Computed values

Calculations on Pt<sub>6</sub>Pd<sub>5</sub>V (Cmmm, #65) with r2SCAN yield a CIE L* of 90, a CIELAB red-green coordinate a* of 0.00, a b* value of 2 and a CIELAB chroma C* of 2.